Simulation summary

amorphous GaZnO_x (Ga/Zn = 2/1), O atom (neighbours Ga at 1.81 Å (which has 4 O), Zn at 1.94 Å (4 O), Zn at 1.96 Å (3 O); 2.27 Å from the defect) at an O vacancy (charge +1; the missing O was bonded to 2 Ga and 2 Zn; nearest metals Zn at 1.8 Å, Zn at 1.8 Å, Ga at 2.1 Å, Ga at 2.4 Å and Ga at 3.5 Å)
functional: HSE06 on r²SCAN geometries
remark: a learned potential made the glass; this form is never the stable one in HSE06
integrated s spin density within the atom's PAW sphere: 0.009 electrons
atomic p spin population (PAW sphere): 0.043 electrons